Calculated properties

[optB88-vdW] LaCu2ZnHg (space group F222, No. 22) (remark: doubtful: it includes the strain energy of another functional's geometry): mixing energy relative to LaCu2Zn2 and LaCu2Hg2 in the I4/mmm structure = 8.004 meV/atom
[HSE06+D3] Ca4Cl3FAt4 (space group I-42m, No. 121): calculated band gap = 4.0 eV
[DFT-PBEsol] Rh3Al2In (space group P4/mmm): bulk resistivity × MFP, basal plane = 17.88 10⁻¹⁶ Ω m², (ρλ)_c = 11.67 10⁻¹⁶ Ω m², νH = 0.294, aggregate compressional wave velocity VP = 5.854 km s⁻¹, polycrystalline transverse sound velocity = 3.161 km s⁻¹, Debye temperature (elastic) = 433.9 K
[PET-OMAD-S (machine-learned potential)] TiHfWC3 (space group Imm2, No. 44): G_VRH = 159.9 GPa, VRH Young's modulus = 400.3 GPa, νH = 0.252, aggregate compressional wave velocity VP = 6.465 km s⁻¹, polycrystalline transverse sound velocity = 3.724 km s⁻¹, Debye temperature (elastic) = 558.5 K